Simulation summary

When ZrAgPdSn in F-43m is calculated with DFT (r2SCAN), the theoretical density is 9.440 g/cc, the average nearest-neighbor distance ⟨dNN⟩ is 2.894 Å, the average bond length from Pd to its 8 closest atoms is 2.894 Å and the average bond length from Ag to its 8 closest atoms is 2.894 Å. When RbScGaF₇ in Amm2 is calculated with DFT (r2SCAN), the theoretical density is 4.106 g/cc, the average nearest-neighbor distance ⟨dNN⟩ is 2.077 Å, the cell parameter a is 3.978 Å, the cell length b is 6.360 Å, the cell length c is 10.65 Å and the average bond length from Sc to its 7 closest atoms is 2.069 Å. We ran DFT (r2SCAN) on Ti₂V₆C₄As₃P in Cm and found that its theoretical density is 6.136 g/cc, its average nearest-neighbor distance ⟨dNN⟩ is 2.183 Å, its cell parameter a is 23.23 Å, its cell length b is 3.123 Å, its cell length c is 5.410 Å and its angle between the a and c axes of the conventional cell is 103.5 deg. When Ni₃Al₃Ga in R-3m is calculated with DFT (r2SCAN), the theoretical density is 5.911 g/cc, the average nearest-neighbor distance ⟨dNN⟩ is 2.459 Å, the cell parameter a is 8.030 Å, the cell length c is 4.931 Å and the average bond length from Al to its 6 closest atoms is 2.461 Å. We ran DFT (PBEsol) on CdGdPd₂ in Fm-3m and found that its theoretical density is 10.61 g/cc, its average nearest-neighbor distance ⟨dNN⟩ is 2.906 Å and its average bond length from Gd to its 14 closest atoms is 3.098 Å. We ran DFT (r2SCAN) on In4GaAs2N3 in C2/m and found that its theoretical density is 7.206 g/cc, its average nearest-neighbor distance ⟨dNN⟩ is 2.276 Å, its cell parameter a is 10.68 Å, its cell length b is 4.753 Å, its cell length c is 8.212 Å and its angle between the a and c axes of the conventional cell is 127.1 deg. We ran DFT (r2SCAN) on Hf₃Zr₂ScCoBi₂ in Ama2 and found that its theoretical density is 10.58 g/cc, its average nearest-neighbor distance ⟨dNN⟩ is 2.820 Å, its cell parameter a is 7.342 Å, its cell length b is 13.62 Å, its cell length c is 7.785 Å and its average bond length from Hf to its 2 closest atoms is 2.724 Å. When Rh₄Co₄Hg₄AlGa₃ in P-43m is calculated with DFT (PBEsol), the theoretical density is 12.22 g/cc, the average nearest-neighbor distance ⟨dNN⟩ is 2.647 Å, the cell parameter a is 6.118 Å, the average bond length from Al to its 8 closest atoms is 2.651 Å and the average bond length from Ga to its 8 closest atoms is 2.649 Å. When Y5ScP2As3Sb in Cm is calculated with DFT (r2SCAN), the theoretical density is 5.110 g/cc, the average nearest-neighbor distance ⟨dNN⟩ is 2.818 Å, the cell parameter a is 17.84 Å, the cell length b is 4.090 Å, the cell length c is 8.216 Å and the angle between the a and c axes of the conventional cell is 103.2 deg. We ran DFT (r2SCAN) on Cu₂CdGeSe₂S₂ in Fmm2 and found that its theoretical density is 5.183 g/cc, its average nearest-neighbor distance ⟨dNN⟩ is 2.342 Å, its cell parameter a is 7.951 Å, its cell length b is 7.979 Å, its cell length c is 10.79 Å and its average bond length from Se to its 4 closest atoms is 2.469 Å. We ran DFT (PBEsol) on Pb₃STeSe in C2/m and found that its theoretical density is 8.196 g/cc, its average nearest-neighbor distance ⟨dNN⟩ is 3.033 Å, its cell parameter a is 22.56 Å, its cell length b is 4.350 Å, its cell length c is 7.532 Å and its angle between the a and c axes of the conventional cell is 109.4 deg. When PbGe₃O₈ in P2 is calculated with DFT (r2SCAN), the theoretical density is 7.474 g/cc, the average nearest-neighbor distance ⟨dNN⟩ is 1.885 Å, the cell parameter a is 4.510 Å, the cell length b is 5.496 Å, the cell length c is 4.963 Å and the angle between the a and c axes of the conventional cell is 92.53 deg. We ran hybrid DFT (HSE06) on Cs₂CoSeSF in P3m1 and found that its theoretical density is 5.411 g/cc, its average nearest-neighbor distance ⟨dNN⟩ is 2.664 Å, its average bond length from S to its 3 closest atoms is 2.409 Å and its average bond length from Se to its 3 closest atoms is 2.457 Å. We ran hybrid DFT (HSE06) on Fr₂NiF₄ in I4/mmm and found that its theoretical density is 5.245 g/cc, its average nearest-neighbor distance ⟨dNN⟩ is 2.209 Å, its cell parameter a is 6.691 Å, its cell length c is 8.213 Å and its average distance between each F atom and its closest neighbour is 1.821 Å. We ran hybrid DFT (HSE06) on Cd₄ZnSe₄S in P1 and found that its theoretical density is 5.310 g/cc, its average nearest-neighbor distance ⟨dNN⟩ is 2.516 Å, its cell parameter a is 6.004 Å, its cell length b is 7.328 Å, its cell length c is 7.351 Å and its average bond length from S to its 4 closest atoms is 2.513 Å. When Sr₅CaSSe₃Te₂ in Cm is calculated with hybrid DFT (HSE06), the theoretical density is 4.360 g/cc, the average nearest-neighbor distance ⟨dNN⟩ is 3.081 Å, the cell parameter a is 19.49 Å, the cell length b is 4.477 Å, the cell length c is 8.992 Å and the angle between the a and c axes of the conventional cell is 103.3 deg. When Tl4In3GaC6 in Pm is calculated with DFT (r2SCAN), the theoretical density is 8.697 g/cc, the average nearest-neighbor distance ⟨dNN⟩ is 2.202 Å, the cell parameter a is 6.646 Å, the cell length b is 3.728 Å, the cell length c is 10.37 Å and the angle between the a and c axes of the conventional cell is 104.2 deg. We ran DFT (r2SCAN) on K₂HfTiS₄ in P2/m and found that its theoretical density is 4.207 g/cc, its average nearest-neighbor distance ⟨dNN⟩ is 2.676 Å, its average bond length from Hf to its 6 closest atoms is 2.568 Å and its average bond length from Ti to its 6 closest atoms is 2.537 Å. We ran DFT (PBEsol) on MnFe₃Pt in Fmm2 (remark: doubtful: the cells may differ in a second way, such as a distortion that only some of them made, so their differences needn't come from the stated change) and found that its theoretical density is 11.36 g/cc, its average nearest-neighbor distance ⟨dNN⟩ is 2.478 Å and its average bond length from Pt to its 14 closest atoms is 2.749 Å. We ran DFT (r2SCAN) on Ti₄Rh₂Pt₂Cu₃AgAl₄ in I-42m and found that its theoretical density is 8.608 g/cc, its average nearest-neighbor distance ⟨dNN⟩ is 2.633 Å, its cell parameter a is 6.129 Å, its cell length c is 12.26 Å, its average bond length from Cu to its 8 closest atoms is 2.641 Å and its average bond length from Ag to its 8 closest atoms is 2.694 Å. When Na₂Li₂ZrS₂O₂ in C2/m is calculated with hybrid DFT (HSE06), the theoretical density is 3.036 g/cc, the average nearest-neighbor distance ⟨dNN⟩ is 2.189 Å, the cell parameter a is 11.93 Å, the cell length b is 3.394 Å, the cell length c is 8.291 Å and the angle between the a and c axes of the conventional cell is 126.3 deg. When Hf₃Ni₂Si₂Ge₂ in Cm is calculated with DFT (r2SCAN), the theoretical density is 10.22 g/cc, the average nearest-neighbor distance ⟨dNN⟩ is 2.407 Å, the cell parameter a is 9.688 Å, the cell length b is 3.972 Å, the cell length c is 7.660 Å and the angle between the a and c axes of the conventional cell is 109.6 deg. We ran DFT (r2SCAN) on Rh₂AlGaGe in Cm and found that its theoretical density is 8.098 g/cc, its average nearest-neighbor distance ⟨dNN⟩ is 2.507 Å, its average bond length from Ga to its 11 closest atoms is 2.787 Å and its average bond length from Al to its 11 closest atoms is 2.769 Å. When MgCdS2 in Cm is calculated with DFT (r2SCAN), the theoretical density is 3.482 g/cc, the average nearest-neighbor distance ⟨dNN⟩ is 2.469 Å, the cell parameter a is 13.52 Å, the cell length b is 4.084 Å, the cell length c is 7.047 Å and the angle between the a and c axes of the conventional cell is 100.2 deg. When Pb₄MgSe₃S₂ in P1 is calculated with DFT (r2SCAN), the theoretical density is 7.101 g/cc, the average nearest-neighbor distance ⟨dNN⟩ is 2.766 Å, the cell parameter a is 6.116 Å, the cell length b is 7.292 Å, the cell length c is 7.297 Å and the average bond length from S to its 6 closest atoms is 2.977 Å. When Mn₂RuAl₅ in Imm2 is calculated with DFT (PBEsol), the theoretical density is 5.460 g/cc, the average nearest-neighbor distance ⟨dNN⟩ is 2.516 Å, the cell parameter a is 4.305 Å, the cell length b is 4.305 Å, the cell length c is 22.70 Å and the average bond length from Mn to its 8 closest atoms is 2.541 Å. We ran DFT (r2SCAN) on Y₈C₂Se₃S in C2/m and found that its theoretical density is 4.888 g/cc, its average nearest-neighbor distance ⟨dNN⟩ is 2.594 Å, its cell parameter a is 13.57 Å, its cell length b is 7.705 Å, its cell length c is 7.951 Å and its angle between the a and c axes of the conventional cell is 124.9 deg. We ran DFT (PBEsol) on Zn₂PCl in I-42d and found that its theoretical density is 3.837 g/cc, its average nearest-neighbor distance ⟨dNN⟩ is 2.338 Å, its cell parameter a is 5.477 Å, its cell length c is 11.38 Å and its average bond length from Cl to its 4 closest atoms is 2.561 Å. When hafnium germanate (HfGeO₄) in P2₁/c is calculated with DFT (r2SCAN), the theoretical density is 8.064 g/cc, the average nearest-neighbor distance ⟨dNN⟩ is 1.918 Å, the cell parameter a is 5.497 Å, the cell length b is 4.632 Å, the cell length c is 5.486 Å and the angle between the a and c axes of the conventional cell is 111.7 deg. When In₄Al₄AsP₅Sb₂ in P1 is calculated with hybrid DFT (HSE06), the theoretical density is 4.288 g/cc, the average nearest-neighbor distance ⟨dNN⟩ is 2.472 Å, the cell parameter a is 7.163 Å, the cell length b is 8.268 Å, the cell length c is 8.319 Å and the average bond length from P to its 4 closest atoms is 2.491 Å. When La₂Pt₈NiPd in P-6m2 is calculated with DFT (r2SCAN), the theoretical density is 15.24 g/cc, the average nearest-neighbor distance ⟨dNN⟩ is 2.716 Å, the cell parameter a is 5.396 Å, the cell length c is 8.657 Å, the average bond length from Ni to its 6 closest atoms is 2.616 Å and the average bond length from Pd to its 6 closest atoms is 2.633 Å. We ran DFT (PBEsol) on BaZnOS in Cmc21 and found that its theoretical density is 4.962 g/cc, its average nearest-neighbor distance ⟨dNN⟩ is 2.179 Å and its average distance between each Zn atom and its closest neighbour is 1.887 Å.